Simulation summary

Boltzmann equation in r2SCAN, with La's mass set to 30 predicts that La₂SiP (Cmcm, No. 63) (temperature: 600, mass of: La, mass: 30.0) (remark: without scattering by electrons; metallic, and in good metals electrons carry most of the heat; the lattice part leaves out scattering by electrons, so may be too high) has a phonon thermal conductivity along the b axis at T = 600 K from r²SCAN Boltzmann transport calculations with the mass of one atomic species modified of 2.89 W m-1 K-1 and a r²SCAN Boltzmann transport lattice thermal conductivity κ_lat along c at 600 K with an artificial mass for one element of 10.39 W m-1 K-1.